First-principles data

[PBEsol on HSE06 geometries] tetragonal SrTiO3 (I4/mcm), Mn on Ti's site, charge -2, spin 5/2, about Ci symmetry (remark: some of the distortion may be the host's own): net spin on all the Mn atoms = 4.18 electrons, net spin on all the O atoms = 0.36 electrons, net spin on all the Sr atoms = 0.01 electrons, net spin on all the Ti atoms = 0.45 electrons